Simulation summary

According to r²SCAN, lutetium magnesium hafnium oxide (Lu2MgHfO6) (R-3, #148) has a bulk modulus of 168 GPa.